Simulation summary

PBEsol on HSE06 geometries gives a vacancy of O in HfO2 (Pca21) (charge -1, spin 1/2, on the O site with 4 Hf at a mean 2.18 Å, about C1 symmetry, nucleus: Hf with 6 O at 2.08 to 2.40 Å, with the most spin) (remark: the electron may be partly the host's own) a Voronoi spin population of the atom of 0.209 electrons.
PBEsol on HSE06 geometries predicts that Mn replacing Si in β-silicon nitride (P6₃/m, hexagonal) (charge +1, spin 1, about Cs symmetry, nucleus: N with 1 Mn at 1.77 Å and 2 Si at 1.77 Å, 1.77 Å from the atom with the most spin) has a ¹⁴N Fermi contact hyperfine constant of -2.83 MHz, a ¹⁴N anisotropic hyperfine constant b (A∥ = a + 2b) of -1.32 MHz, a ¹⁴N nuclear quadrupole coupling constant of -1.10 MHz and a Voronoi spin population of the atom of 0.068 electrons.
RPBE//r2SCAN+rVV10 gives the reaction Ga* + F* + CH4(g) → Ga(CH3)* + HF(g) at a top Ga atom (originally bonded to 3 F and 2 O) on (010) surface of fluorinated β-Ga₂O₃, 11.6 F atoms/nm² (1.37 nm² cell) (remark: not checked against measurements; the surface is metastable, as it has a lower form) a reaction energy of ligand uptake of 0.57 eV.
r2SCAN on r2SCAN+rVV10 geometries predicts that gadolinium replacing hafnium paired with a vacancy of oxygen at the 180-degree domain wall on (010) in polar orthorhombic (Pca21) HfO₂ (with the tetragonal pattern kept and the polar layers in register, charge +1, defect at (0, 0, 0) and (0.25, -0.25, 0.25) of the non-polar parent's cell, 3-fold O site, one defect per 53 Å² of wall, wall moving with oxygen staying in its cation tetrahedron) (remark: not checked against measurements) has an activation energy for motion of an equal area of pristine domain wall of 0.282 eV.
r²SCAN gives a Zn atom (neighbours O at 1.87, 1.87 and 2.07 Å; H at 1.81 Å; nearest metal In at 2.93 Å; 1.81 Å from the defect) at an O vacancy holding one H (charge +1; as H on metal; the missing O was bonded to 3 In and 1 Zn; nearest metals Zn at 1.9 Å, In at 2.2 Å, In at 2.3 Å, In at 2.7 Å and Zn at 3.6 Å) in amorphous In-Ga-Zn-O (In:Ga:Zn = 1:1:2) (remark: not checked against measurements; a learned potential made the glass; includes a lasting rearrangement of the glass; without the cell's charged background, about 0.2 eV higher per unit of positive charge; with the core hole its sign may differ) a Zn 1s binding energy shift in the initial-state approximation, relative to the Zn mean in the pristine film of 0.89 eV and a Zn 1s BE shift (initial state only, same atom, defective minus pristine) of 0.81 eV.
r2SCAN+rVV10//rev-vdW-DF2 gives an adlayer of NO on Al-terminated Al3Ta(110) (1.4 nm² cell) (remark: not checked against measurements) an average adsorption energy per adsorbate at a coverage of 0.7 nm⁻² (negative if bound) of -2.50 eV.
r²SCAN predicts that an O atom (bonded to 1 In and 2 Ga; 3.39 Å from the defect) at an O vacancy (charge +2; the missing O was bonded to 2 Ga and 1 Zn; nearest metals Zn at 2.3 Å, Ga at 2.5 Å, Ga at 2.7 Å, In at 3.3 Å and Ga at 3.8 Å) in low-density amorphous structure of InGaZnO₄ at 5.24 grams per cubic centimetre (remark: such values missed their lab check; a learned potential made the glass; includes a lasting rearrangement of the glass) has an electric quadrupole coupling constant C_Q of the O-17 nucleus of 3.71 MHz and an EFG asymmetry parameter η of 0.79.
r²SCAN predicts that an O atom (bonded to 3 Hf at 1.99 to 2.23 Å; 2.2 Å from the defect's centre; 3.8 Å into the monoclinic HfO2(010) from the electrode's outer plane) at an O vacancy (1.6 Å into the monoclinic HfO2(010) from the electrode's outer plane) in a stack of (010)-oriented monoclinic HfO₂ between two (001)-oriented TiN electrodes with O added at an areal density of 7.5 nm⁻² (remark: one small model of the interface; a lower structure may be missing) has an O Bader charge (ground state) of -1.34 e and a number of electrons gained by the core-ionized atom in bands within ~1 eV of EF of 0.00.
optB86b-vdW predicts that the polar Ab Bc configuration of parallel bilayer BN (sites lettered from the bottom, anions in capitals) (remark: not checked against measurements) has an electrostatic potential difference (vacuum above minus vacuum below) of 139.5 mV, an interlayer shear mode of rigid layers of 35.8 1/cm, a wavenumber of the rigid-layer breathing mode of 87.9 1/cm and an atom-averaged electrostatic potential of the upper layer minus that of the lower layer of 135.3 mV.
optB88-vdW//r2SCAN+rVV10 predicts that the reaction HfCp(NMe2)3 → Hf(C5H5)(NMe2)2* + NMe2* (HfCp(NMe2)3 = (cyclopentadienyl)tris(dimethylamido)hafnium) at a full inhibitor layer of acetic acid (bound by AcOH → C2H3O2* + ½ H2; 7.6 per nm²) on clean (0001) surface of ruthenium (1.57 nm² cell) (remark: not checked against measurements; a structure isn't fully relaxed; a surface atom is drawn up, over an unknown barrier; from a constrained structure, not a true saddle) has an energy of the transition state with respect to the separated reactants of 6.28 eV, an Ea from the adsorbed state of 7.06 eV and a change in transition-state energy on inhibition, inhibited minus uninhibited, most favourable site on each surface of 7.99 eV.
r2SCAN with HSE06 band edges predicts that Cr in an interstitial position in 4H-silicon carbide (P6₃mc, hexagonal) (remark: a lower state may be missing; less sure for a partly filled d or f shell; an unsure finite-size correction; the host's gap may be too narrow) has a triple donor level (2+/3+) above Ev of 0.66 eV and a triple donor level (2+/3+) below Ec of 2.48 eV.
RPBE on rescaled rev-vdW-DF2 geometries gives the (112) slab of tetragonal WSi₂ with one Ta atom substituted at the W site 1.2 Å below its Si-terminated surface (remark: the same calculation in rev-vdW-DF2 missed its lab check on pure metals) a Ta-for-W substitution energy vs. solid tantalum and tungsten of -0.25 eV and a segregation energy ΔE_seg referenced to a like site 5.1 Å beneath the surface (negative values favour this site) of -0.19 eV.
PBEsol on HSE06 geometries predicts that a Si dangling bond (backed by three Si, a centre of the Pb family) (charge -1; 0.4 Å into the Si from the interface; nearest its centre are Si at 0.0 Å, Si at 2.3 Å and Si at 2.3 Å) in a stack of nitrided SiO₂ layer on (110)-oriented Si (remark: atoms' shifts narrowly missed their lab check; one small model of the interface) has a change in initial-state Si 2p binding energy caused by the defect at one atom 0.0 Å from its centre of -1.01 eV, an initial-state ΔBE(Si 2p) due to the defect (single atom, lower ΔBE of 2 site types 2.3 Å from defect center) of -0.54 eV, a defect-induced ΔEB(Si 2p) (initial state, one atom 2.3 Å from the defect center, higher of 2 distinct values there) of -0.48 eV, a change in initial-state Si 2p binding energy caused by the defect at one atom 2.4 Å from its centre of -0.52 eV, a change in initial-state O 1s binding energy caused by the defect at one atom 3.2 Å from its centre of -0.49 eV and a change in initial-state O 1s binding energy caused by the defect at one atom 3.5 Å from its centre of -0.46 eV.
transition-state theory with Eckart tunneling on PW6B95-D3(BJ)//ωB97X-D3(BJ) gives gas-phase ligand exchange between HfF₄ and Al(C₂H₅)₃ to form Hf(C₂H₅)F₃ and Al(C₂H₅)₂F (remark: not checked against measurements; one step's saddle wasn't found in DFT; overstated, as the saddle lies below the reactants; the pair may be trapped as a complex) a common logarithm of the high-pressure limiting rate coefficient in cm³ molecule⁻¹ s⁻¹ at 100 °C of -9.8, a common logarithm of the high-pressure limiting rate coefficient in cm³ molecule⁻¹ s⁻¹ at 200 °C of -9.8, a common logarithm of the high-pressure limiting rate coefficient in cm³ molecule⁻¹ s⁻¹ at 300 °C of -10.2 and a common logarithm of the high-pressure limiting rate coefficient in cm³ molecule⁻¹ s⁻¹ at 400 °C of -10.7.
ωB97M-V//ωB97X-D3(BJ) predicts that the SbH₂ + NH₂ dissociation channel of the isolated SbH₂(NH₂) molecule (remark: not checked against measurements) has a bond dissociation energy D_0 of 2.53 eV.
PBEsol ΔSCF on HSE06 geometries gives an added N atom (bonded to 1 Al at 1.78 Å, 1 Ga at 1.89 Å and 1 In at 2.12 Å; 0.1 Å into the amorphous InGaZnO4 from the interface) at an O vacancy with added N (charge -1; 0.1 Å into the amorphous InGaZnO4 from the interface) in a stack of amorphous InGaZnO₄ with an amorphous Al₂O₃ overlayer (remark: atoms' shifts narrowly missed their lab check; one small model of the interface; includes a wider rearrangement of the stack) a N 1s core-level binding energy referenced to the a-InGaZnO₄ VBM (calibrated against one experimental line) of 394.34 eV.
r2SCAN+rVV10 gives the reaction O-H* + O-ZnEt* → (O)2Zn* + C2H6 (later ligand exchange; following O-H* + ZnEt2 → O-ZnEt* + C2H6; the grafted Zn is bonded to one O and one OH of the surface) on hydroxylated In₂O₃ (bixbyite) (111), 3.4 bridging OH/nm^2 (1.78 nm² cell) (remark: this method missed its lab check on barriers; may be largely strain; the saddle covers only part of the step) an activation barrier of 1.54 eV and a reverse activation barrier measured from the adsorbed final state of 0.56 eV.
transition-state theory on RPBE with r2SCAN+rVV10's prefactor predicts that an isolated Cu adatom on Cu(100) with 0.25 ML of Pt substituted into the surface layer (remark: not checked against measurements; the added element's arrangement is assumed; the prefactor is assumed, and may be tenfold off) has an exchange frequency per pathway with a surface atom at 25 °C of 9.2e-06 s⁻¹, an exchange frequency per pathway with a surface atom at 100 °C of 0.032 s⁻¹, an exchange frequency per pathway with a surface atom at 250 °C of 340 s⁻¹ and an exchange frequency per pathway with a surface atom at 400 °C of 58000 s⁻¹.
harmonic transition-state theory on r2SCAN+rVV10//rev-vdW-DF2 predicts that PF₃* → PF₂* + F* on the Si-terminated (101̄1) surface of hexagonal MoSi₂ (remark: the same calculation in rev-vdW-DF2 missed its lab check on barriers; the surface itself rearranges) has a log10 of the reverse rate coefficient in s⁻¹ per surface site at 300 °C, for unit coverages of the reacting species of 1.1.
PBEsol ΔSCF on r2SCAN+rVV10 geometries gives a C atom (in C6H14NSi; bonded to 3 H and C; one of 4 alike) of reacted SiH3(NiPr2) (split into C6H14NSi (on Ir and O), 2 × H (on Ir) and OH (with O from the slab, with no bond to the surface)) on Ir(111), with a quarter layer of O in fcc hollows (2×2) (coverage 0.98 per nm²) (remark: not checked against measurements; other products may be lower) a C 1s binding energy shift with respect to C bound to 3 H and another C in gaseous SiH₃(NiPr₂) (adsorbate-free surface's work function added) of -0.88 eV.
scalar-relativistic r2SCAN predicts that the silicon–lutetium neutral-atom pair in isolation (lowest electronic state found, the interaction energy over the bare nuclei's repulsion) (remark: not checked against measurements) has an interatomic screening function at 2 Å separation of -5.61e-05 and an interatomic screening function at 2.2 Å separation of -0.000285.
RPBE//r2SCAN+rVV10 predicts that the reaction SiH2* → SiH* + H* (decomposition of an adsorbed fragment; the group's H moves to a surface Si atom that is bonded to its site) bridging neighbouring atoms of two dimers in one row (Si and Si) on otherwise clean Si (001)-2×1 surface with −1.5% in-plane lattice strain (2.29 nm² cell) (remark: not checked against measurements) has an energy of reaction to the product, lowest-energy site found of -0.44 eV.
r2SCAN+rVV10 gives SiH3(NMe2) adsorbed on AlN(0001), with NH2 on three in four of the top Al atoms and NH3 on the rest (coverage 1.00 per nm², intact) (remark: the slab has an unscreened polarization field) a total Bader charge summed over the adsorbate atoms, net of nuclear charge of 0.01 e and an adsorption-induced change in vacuum level, ΔE_vac of -0.13 eV.
RPBE//rev-vdW-DF2 gives the reaction CHNH2* → CHNH* + H* on Mo(110) (remark: not checked against measurements) a surface reaction energy ΔE, each adsorbate in its own cell of -1.03 eV.
PBE0-D3(BJ) gives the gas-phase reaction SiCl3(NHMe) → SiCl3 + NHMe a Si-N bond distance to the departing ligand in the reactant complex of 1.680 Å, a total WMBO to the leaving ligand of 0.90, a k_rel (relaxed force constant) of the bond undergoing dissociation of 470 N/m, a q_Bader(leaving ligand) in the reactant of -0.74 e and a vertical electronic dissociation energy (unrelaxed fragments) of 434 kJ/mol.
ωB97M-V/SMD//B3LYP-D4 gives the second transition state in the aqueous cleavage of the Si-Si bond of SiH2(OH)-SiH3 (a cluster model of silicon) by water (3 further explicit waters, in pure water, direct path with no adduct; at this point: 2 H transfers) a partial charge on the central Si from IAO population analysis of 1.37 e and a leaving Si atom charge (IAO) of -0.12 e.
ωB97M-V//ωB97X-D3(BJ) gives gaseous SOBr⁻ (triplet, anion of: bromooxosulfur) (remark: a ground state's spin is unsure) an Eel(S = 0) − Eel(S = 1) of 0.09 eV.
scalar-relativistic r2SCAN gives the sodium–cobalt neutral-atom pair in isolation (lowest electronic state found, head-on collision, by centre-of-mass energy) (remark: not checked against measurements) a minimum interatomic separation R_min in a collision at 300 eV of 0.617 Å, a minimum interatomic separation R_min in a collision at 1000 eV of 0.4175 Å and a minimum interatomic separation R_min in a collision at 3000 eV of 0.2737 Å.
rev-vdW-DF2 predicts that RuI₂ on Al-terminated RuAl(100) has a minimum adsorbate–surface Ru–Al distance of 2.50 Å, a shortest Ru-Ru bond length at the adsorbate/surface interface of 3.05 Å, a minimum adsorbate–surface I–Al distance of 2.88 Å and a length of the Ru–I bond in the adsorbed state of 2.70 Å.
scalar-relativistic LDA predicts that the phosphorus–ruthenium neutral-atom pair in isolation (lowest electronic state found, relative to the separate atoms) (remark: not checked against measurements) has an interatomic potential at 0.2 Å of 11772.3 eV, an interatomic potential at 0.25 Å of 7206.8 eV, an interatomic potential at 0.3 Å of 4736.0 eV, an interatomic potential at 0.35 Å of 3296.1 eV, an interatomic potential at 0.4 Å of 2337.4 eV and an interatomic potential at 0.45 Å of 1666.1 eV.
r²SCAN gives Rh on Ti's site in tetragonal BaTiO3 (P4mm) (remark: the perfect host is probably unstable at 0 K) a nearest-neighbour Rh–O distance, charge state +2 of 1.89 Å, an off-center distance of the Rh dopant, charge state +2 of 0.12 Å, a nearest-neighbour Rh–O distance, charge state +1 of 1.89 Å, an off-center distance of the Rh dopant, charge state +1 of 0.13 Å, a nearest-neighbour Rh–O distance, charge state 0 of 1.99 Å and an off-center distance of the Rh dopant, charge state 0 of 0.12 Å.
r2SCAN+rVV10 gives the reaction Mo(C6H6)2 → Mo(C6H6)* + C6H6 on Cu₂O(100) with 5.6 bridging OH/nm² (model of native copper oxide) (1.43 nm² cell) (remark: not checked against measurements; a structure isn't fully relaxed) an overall energy change of reaction from isolated reactants to isolated products of 0.15 eV and an overall reaction energy, separated reactants to separated products (annealed surface) of -0.07 eV.